Calculated properties

Zn3WN4 (Pm) / MACE-MPA-0 (machine-learned potential) / energy per atom referenced to the Pmn21 atomic arrangement 145.4 meV/atom
tetragonal TiVO4 (I41md) / revPBE (remark: doubtful: it includes the strain energy of another functional's geometry) / energy per atom referenced to the Pmn21 atomic arrangement -2.792 meV/atom
InGaP2 (Amm2) / DFT-PBEsol / energy per atom referenced to the Pmn21 atomic arrangement 10.10 meV/atom